First-principles data

bilayer of α-In2Se3-type Al2Te3 (fourfold side down) midway between AbBcA BcCaB and AbBcA CaAbC stacking, registry given bottom first, anions in caps; HSE06-D3(BJ) on r2SCAN+rVV10 geometries (remark: not checked against measurements; rough, as the gap is nearly or fully closed; sensitive to the layer spacing, which this method didn't relax); energy above the AbBcA BcCaB stacking 37.51 meV per unit cell